Computed values

Compound, Space group, Case, Theory, Remark, Longitudinal wave velocity of the polycrystalline aggregate [km s⁻¹], Aggregate shear-wave velocity V_S [km s⁻¹], Debye temperature Θ_D from the average sound velocity [K]
Mg2Pd, Fm-3m, -, EAM (force field), -, 3.880, 1.288, 151.5
CoRh6Ag, P4/mmm, -, DFT-PBEsol, not the ground state, 5.810, 3.114, 434.1
Sr2NiReO6, Fm-3m, -, PET-OMat-S (machine-learned potential), -, 5.636, 2.942, 420.9
intermetallic TiMnFe4, F-43m, -, SevenNet-0 (machine-learned potential), -, 4.956, 2.742, 392.7
vanadium tin silicide (V6SnSi), Pm-3, -, SevenNet-0 (machine-learned potential), -, 5.953, 2.820, 390.5
intermetallic Cu7Cd, Fm-3m, on the lattice of Cu7In, PET-OMAD-S (machine-learned potential), -, 4.540, 2.218, 319.1
CsAsCl6, F-43m, on the lattice of CsVCl6, PET-OMat-S (machine-learned potential), -, 1.783, 0.818, 83.27
barium osmium oxide (Ba2Os2O7), Fd-3m, -, PET-OMat-S (machine-learned potential), -, 5.640, 2.966, 404.9